Computed values

compound, symmetry, case, method, surface energy [J m⁻²]
BaBeSi, P63/mmc, (11-24) surface, r2SCAN+rVV10, 0.9